## hydroxylated (101) face of α-cristobalite SiO2 with 4.9 OH nm⁻² present as single silanols, band of the bend of OH bonded to Hf and Si (one mode per cell) at the reacting site after the step Hf-O-H* + TiCl4 → Hf-O-TiCl3* + HCl (earlier: HfCl4 binds at O-H and loses Cl as HCl, then H2O replaces the grafted group's Cl with OH, releasing HCl (three times)), cell area 1.6 nm²
r²SCAN+rVV10 results
remark: not checked against measurements; the product may have lower forms
absolute IR intensity A per cell (E-field perpendicular to the surface): 130 km/mol